Simulation summary

formula & symmetry & system & functional & remark & result \\
\hline
HfZrSe4 & P-3m1 & +1.5% biaxial strain in the (0001) plane & HSE06@PBE & - & calculated band gap 0.99 eV \\
Ti3Sn & Pm-3m & - & PBE & doubtful & mean Fermi velocity 1.838 10⁵ m/s \\